At the PBE0-D3(BJ) level, the gas-phase reaction Ge(tfac)2 → Ge(tfac) + tfac (tfac: trifluoroacetylacetonato) shows a shortest Ge-O separation between the reactant's central atom and its leaving ligand of 1.953 Å, a maximum Ge–O bond distance to the dissociating ligand in the undissociated reactant of 2.190 Å, a cumulative Wiberg-Mayer bond order of the leaving ligand to the remaining fragment of 0.90, an atoms-in-molecules (AIM) charge on the leaving ligand in the reactant of -0.71 e and an electronic dissociation energy with fragments kept at their geometries in the reactant of 424 kJ mol⁻¹.